DFT (PBEsol) gives Sc3Y2GaN6 [P3m1] a V/N of 14.2 Å³ per atom. DFT (r2SCAN) gives orthorhombic ordered CGe0.4Si0.6 [No. 44] a V/N of 12.4 Å³ per atom. PET-OMat-S (machine-learned potential) predicts that PtAl [P3m1] has a formation energy of -0.59 eV/atom. Measurements on PtAl (P213) find a formation enthalpy of -47.95 kcal/mol (298 K). hybrid DFT (HSE06) predicts that cubic Cu6Zn2N [No. 225] has an average DOS within approximately ±0.2 eV of the Fermi level of 0.285 states/eV per atom. r²SCAN+SOC predicts that trigonal HfMoSi2C4 [No. 156] has an average DOS within approximately ±0.2 eV of the Fermi level of 0.329 states/eV per atom. Stillinger-Weber (force field) predicts that CdZn5STe4Se [Cm] has a transverse sound velocity vt of the polycrystalline aggregate of 2.230 km/s and a Debye temperature from elastic wave velocities of 248.7 K. DFT (PBEsol) predicts that ScZn2SbS6 [R3] has an effective mass of electrons of 0.50 m_e. PET-OMAD-S (machine-learned potential) gives cubic KTl3Br4 [No. 221] a B0 of 20 GPa. HSE12 predicts that NbCoRuSi2 [I-4m2] has a V/N of 13.5 Å³ per atom. r²SCANh predicts that trigonal ScInPbCl6 [No. 149] has a V/N of 32.0 Å³ per atom. DFT (r2SCAN) gives Cu2HgGeSe2Te2 [Fmm2] (-0.8% biaxial strain in the (010) plane) an average DOS within approximately ±0.2 eV of the Fermi level of 0.064 states/eV per atom, an energy relative to the unstrained structure of 1.032 meV atom⁻¹ and an average in-plane normal stress (+ tensile, − compressive) of -0.818 GPa. DFT (PBEsol) gives SrAg2Se2 [P-3m1] a B0 of 57 GPa. DFT (PBEsol) predicts that Cs2KInCl6 [R-3] has an effective mass of electrons of 0.58 m_e. DFT (r2SCAN) gives hexagonal HfCuAl [No. 187] a density ρ of 9.149 g cm⁻³, an average nearest-neighbour interatomic distance of 2.603 Å, a cell parameter a of 4.245 Å, a cell parameter along the c axis of 6.258 Å and a mean Al-site bond distance (CN = 3) of 2.451 Å. OFR2 predicts that HfTiN2 [P-3m1] has an average DOS within approximately ±0.2 eV of the Fermi level of 0.330 states/eV per atom. PBEsol on HSE06 bands + spin-orbit coupling predicts that tetragonal ordered CdSe0.5Te0.5 [No. 115] (uniaxial [001] strain of -0.75%) has an electron mobility (directional average, 300 K) of 963.9 cm2/V·s, an electron mobility parallel to the applied stress at 300 K of 985.6 cm2/V·s, an electron mobility μe at 300 K averaged over directions normal to the stress axis of 953.1 cm2/V·s, a μh (300 K, directional average) of 73.06 cm2/V·s, a hole mobility along the stress direction at 300 K of 56.55 cm2/V·s and a μp (⊥ stress, avg., 300 K) of 81.32 cm2/V·s.